Compound & Space group & Case & Theory & Remark & Result \\
\hline
CuInSSe & I2$_{1}$2$_{1}$2$_{1}$ & point defect $\mathrm{Zn_{Cu}}$, sublattice concentration 1/8 & r2SCAN & - & substitution energy E$_{sub}$ 0.17 eV \\
strontium uranium cobalt oxide Sr$_{2}$UCoO$_{6}$ & Fm$\bar{3}$m & - & MACE-MPA-0 (machine-learned potential) & - & mean atomic volume 14.4 Å3/atom \\
LaZnAsN & P6$_{3}$mc & (11$\bar{2}$0) face, slab thickness = 8.0 Å & HSE06 & doubtful: it includes the strain energy of another functional's geometry & surface energy γ 0.73 J m-2 \\
MgIr$_{2}$ intermetallic & P6$_{3}$/mmc & neutral point defect $\mathrm{V_{Ir}}$ (12-fold site), 36 atoms per supercell & PBEsol & - & density of states within about 0.4 eV of the Fermi energy 0.705 states/eV per atom \\
barium indium phosphide Ba$_{3}$In$_{2}$P$_{4}$ & C2/c & point defect $\mathrm{Si_{P}}$ (site 1 of 2), sublattice concentration 1/16 & PET-OMat-S (machine-learned potential) & - & substitution energy E$_{sub}$ 1.82 eV \\
AgZn$_{2}$Ga intermetallic & P4/mmm & point defect $\mathrm{Cu_{Zn}}$, sublattice concentration 1/16 & r2SCAN & - & unit cell dimension a 3.426 Å; cell length c 5.339 Å; average distance from the dopant site to its 10 nearest neighbors 2.706 Å; relative change in mean atomic volume -0.832 % \\
strontium tungsten oxide SrWO$_{4}$ & Cmc2$_{1}$ & (0 1 0) face, slab thickness = 14.5 Å & optB88-vdW & - & E$_{vac}$ − E$_{CBM}$ 4.60 eV \\
copper vanadium oxide CuVO$_{3}$ & Im$\bar{3}$ & - & mBEEF & doubtful: the average over energy may be far from the value at the Fermi level itself, and can even change the other way & density of states within about 0.4 eV of the Fermi energy 0.493 states/eV per atom \\
ordered GaP$_{0.5}$Sb$_{0.5}$ & - & thin film exposing the (010) face, ~7 Å thick ({11-20} of the parent hexagonal lattice), outermost Ga replaced by In & r2SCAN & - & electron work function 4.28 eV \\
ScMnRh$_{2}$ intermetallic & Fm$\bar{3}$m & (1 1 0) face, slab thickness = 6.5 Å & r2SCAN & - & electron work function 4.28 eV \\
gold bismuth sulfide Au$_{5}$BiS$_{4}$ & P$\bar{1}$ & point defect $\mathrm{P_{S}}$ (2-fold site), sublattice concentration 1/12 & r2SCAN & - & computed largest eigenvalue gap in the neighborhood of the Fermi level 0.242 eV; computed gap between the highest occupied and lowest unoccupied levels 0.000 eV \\
titanium platinum silicide Ti$_{3}$Pt$_{2}$Si$_{3}$ & Cmcm & - & r2SCAN & - & unit cell dimension a 3.811 Å; b 10.07 Å; cell length c 12.53 Å \\
Hf$_{6}$Ta$_{2}$Si$_{2}$GeC & C2 & - & BLYP & - & computed energy band gap 0.00 eV \\
Na3LiI4 & Cmmm & Pb substituting for Na (site 2 of 2), 1 in 12 & HSE06 & - & unit cell dimension a 9.030 Å; b 13.19 Å; cell length c 4.490 Å; average distance from the dopant site to its 6 nearest neighbors 3.384 Å; relative change in mean atomic volume 3.268 % \\
sodium lanthanum iron oxide NaLa$_{2}$FeO$_{6}$ & R$\bar{3}$ & point defect $\mathrm{Sr_{La}}$, sublattice concentration 1/6 & r2SCAN & - & unit cell dimension a 5.680 Å; cell length c 13.21 Å; average distance from the dopant site to its 9 nearest neighbors 2.729 Å; relative change in mean atomic volume 0.417 % \\
ordered Cd$_{0.8}$Zn$_{0.2}$S$_{0.8}$Se$_{0.2}$ & Imm2 & (0 1 0) face, slab thickness = 8.1 Å & HISS+SOC & - & E$_{vac}$ − E$_{CBM}$ 3.81 eV \\